When tetra-auricupride (CuAu) (+1.6% uniaxial strain along [110], other dimensions held) is calculated with vdW-DF3-opt2, the density of states within about 0.2 eV of the Fermi level is 0.306 states/eV per atom, the energy relative to the unstrained cell is 1.501 meV/atom and the uniaxial stress, positive in tension is 3.012 GPa. When Al2Ni4ZrSc [#187] is calculated with DFT-LDA, the density of states within about 0.2 eV of the Fermi level is 0.752 states/eV per atom.